Simulation summary

An arsenic dopant on a nitrogen site neighboring a boron dopant on a gallium site in GaN (charge +2, C1 symmetry, local vibrational mode: the 7th highest of 8, in a phonon gap) was studied in r²SCAN, where its share of the mode's kinetic energy (on an N 1.55 Å from the defect's B) equals 0.24, its share of the mode's kinetic energy (on an N 1.54 Å from the defect's B) equals 0.23, its share of the mode's kinetic energy (on the defect's B) equals 0.15, its share of the mode's kinetic energy (on an N 1.53 Å from the defect's B) equals 0.13 and its share of the mode's kinetic energy (on an As 2.16 Å from the defect's B) equals 0.03.